Calculations on SrCa2OHF5 (space group R-3m) with r2SCAN+U ΔSCF, scaled to measurement yield an estimated lowest Eu²⁺ 4f→5d absorption energy of 2.88 eV.
Calculations on SrRbCl3 (space group Pnma) with r2SCAN+U ΔSCF, scaled to measurement yield an estimated lowest Eu²⁺ 4f→5d absorption energy of 3.09 eV.